First-principles data

With HSEsol, we obtain for Ag2ZnGeSe3Te (space group Cm, no. 8) a calculated smallest direct gap of 0.436 eV. With DFT-LDA, we obtain for WAu (space group Pm-3m, no. 221) a cell volume per atom of 16.1 Å³/atom.